single Fe adatom at an A step (with a square microfacet) of Pt(111)
functional: RPBE
remark: the same calculation in r2SCAN+rVV10 missed its lab check on metal adatoms
adsorption energy at the step's foot, from the free atom (negative if bound): -4.668 eV

Al/Al(111), single adatom at an A-type step with alternating Al and Bi edge atoms
functional: r2SCAN+rVV10
remark: this method missed its lab check on metal adatoms; the adatom is metastable, as it's lower once it enters or rearranges the surface; the added element's arrangement is assumed
adsorption energy at the step's foot, from the free atom (negative if bound): -3.356 eV

a single Zn adatom at a close-packed step of fcc Co(100)
functional: r2SCAN+rVV10
remark: this method missed its lab check on metal adatoms
adsorption energy at the step's foot, from the free atom (negative if bound): -2.308 eV

isolated Ag(ads) at step B (triangular microfacet) of Zr(0001)
functional: RPBE
remark: the same calculation in r2SCAN+rVV10 missed its lab check on metal adatoms; the program warned about an electronic state; the slab's magnetism may be an artefact
adsorption energy at the step's foot, from the free atom (negative if bound): -2.692 eV